Computed values

Within DFT (r2SCAN), Ar bound to the Ta vacancy in TaN (tantalum mononitride) (P-62m) (most favorable of the nonequivalent Ta sites, Ar surrounded by 3 N and 1 Ta atoms) is found to have a smallest ħω of the three localized Ar modes in a rigid host lattice of 28 meV, an Ar LVM energy (middle of 3 modes, fixed host) of 38 meV and a highest vibrational mode energy ħω of Ar (host atoms fixed) of 38 meV.